[PBEsol] Sc₂MnS₄ (C2/m), Cl_S defect (4-fold site), substituted fraction x = 1/16 (remark: doubtful): total magnetic moment per cell = 0.319 μB, largest atomic spin magnetic moment = 4.028 μB
[r²SCAN] Sc₂Ir₅B₂Si (P4/mbm), V_Sc× defect, 40-site supercell: average nearest-neighbor outward relaxation at the defect site = -0.018 Å, maximum change in position of a host atom = 0.122 Å
[PBEsol] Mn₄FeNi₅ (P4/mmm): V/N = 11.6 Å³/atom
[r2SCAN-L] Pd₂Al (I4/mmm), (100) surface plane, t_film = 13.2 Å: work function Φ = 4.29 eV